Compound, System, Theory, Remark, Result
amorphous In-Ga-Zn oxide (In:Ga:Zn = 4:1:1), "In atom (bonded to 7 O at 2.05 to 2.55 Å), defect-free, quenched sample 3", r²SCAN, "such values missed their lab check, which had only other elements; a learned potential made the glass", ¹¹⁵In quadrupolar coupling constant C_Q -326 MHz; asymmetry parameter of the nuclear quadrupole interaction 0.50
H2S on 4H-polytype SiC(000-1) whose top C atoms each carry one H, "molecular adsorption, coverage 1.02 nm⁻²", HSE06-D3//r²SCAN+rVV10, not checked against measurements, adsorption energy (negative if bound) -0.22 eV
Mo(110) with half a monolayer of O adsorbed at three-fold hollows in a (2×1) pattern, "C atom (bonded to 3 H and C; C-C 1.53 Å) of intact adsorbed GaEt3, θ = 0.89 nm⁻²", r²SCAN on r²SCAN+rVV10 geometries, "at best metastable, as a reacted form is lower", "ground-state QTAIM charge of C -0.02 e; final-state Bader charge of C, including the core-hole charge -1.09 e; adsorbate's uptake of Bader electrons in response to core ionisation (overstates the charge transfer) 0.29"
"*WO2I2 → *WOI2 + *O on t-WSi2(112) (tetragonal phase, Si-terminated)", -, RPBE//rev-vdW-DF2, this method puts whole depositions too far uphill; the surface itself rearranges, energy of reaction with all species adsorbed separately -0.10 eV